At the HSE06@PBE level, a (110) surface slab of indium arsenide (InAs) (about 9 Å thick, with P for the outermost As) shows a conduction band minimum below the vacuum level of 4.02 eV. At the rSCAN level, a sheet of Li3AuH4O4 (space group Cm) (1 layer) (remark: doubtful) shows a conduction band minimum below the vacuum level of 2.58 eV. At the PBE level, a (110) surface slab of aluminum arsenide (AlAs) (about 10 Å thick, with Sb for the outermost As) shows a conduction band minimum below the vacuum level of 4.44 eV. At the PBE0@PBE level, the (0001) surface of α-quartz silica (space group P3_221) (7.3 Å film) shows a conduction band minimum below the vacuum level of 3.80 eV. In experiments on SiO2 (amorphous), the electron affinity is 0.9 eV (298 K). According to PBE0@PBE, a sheet of SnGeSeTe (space group Pm) (2 layers) (remark: doubtful) has a conduction band minimum below the vacuum level of 4.20 eV. At the PBEsol level, the (11-20) surface of ordered AlP0.5Sb0.5 (space group P3m1) (10.2 Å film) shows a conduction band minimum below the vacuum level of 4.06 eV. According to HSE06@PBE, a 2D sheet of Sb2Te2S has a conduction band minimum below the vacuum level of 3.99 eV. According to HSE06, the (100) surface of In3As2Sb (space group I-4m2) (6.6 Å film) has a conduction band minimum below the vacuum level of 4.25 eV. At the r2SCAN+D3(BJ)-ATM level, the (110) surface of BSbO4 (space group I4_1/amd) (8.9 Å film) shows a conduction band minimum below the vacuum level of 6.30 eV. At the r2SCAN level, the (0001) surface of Na3As-type rubidium arsenide (5.4 Å film) shows a conduction band minimum below the vacuum level of 1.60 eV. According to PBE+D3(BJ), the (100) surface of NaZnP (space group P4/nmm) (12.0 Å film) has a conduction band minimum below the vacuum level of 2.90 eV. At the PBEsol level, the (11-20) surface of Cd2AsCl (space group R3m) (4.4 Å film) shows a conduction band minimum below the vacuum level of 3.73 eV. At the PBE level, the (100) surface of AlIn2As2Sb (space group Imm2) (4.4 Å film) shows a conduction band minimum below the vacuum level of 3.79 eV. According to r2SCAN+rVV10, a sheet of WMoS4 (space group Pmmn) (2 layers) has a conduction band minimum below the vacuum level of 4.23 eV. At the PBE0@PBE level, the (010) surface of SnSrS3 (space group Pnma) (5.8 Å film) shows a conduction band minimum below the vacuum level of 3.88 eV. At the PBE+D3(BJ) level, a 2D sheet of ordered MoSe1.5Te0.5 (space group Pmc2_1) (1 layer) (remark: doubtful) shows a conduction band minimum below the vacuum level of 3.53 eV.